First-principles data

Formula, Case, Functional, Result
γ0-lithium zinc silicate, -, r²SCAN, "rms displacement at 298 K (Li, a) 0.112 Å; rms displacement at 298 K (Li, b) 0.102 Å; rms displacement at 298 K (Li, c) 0.106 Å; rms displacement at 298 K (Zn, a) 0.085 Å; rms displacement at 298 K (Zn, b) 0.078 Å; rms displacement at 298 K (Zn, c) 0.089 Å"
zircon-type ytterbium arsenate, at T = 600 K, r²SCAN, lattice thermal conductivity within one 100 nm grain (a) 3.2 W/(m K); lattice thermal conductivity within one 100 nm grain (b) 3.2 W/(m K); lattice thermal conductivity within one 100 nm grain (c) 4.0 W/(m K)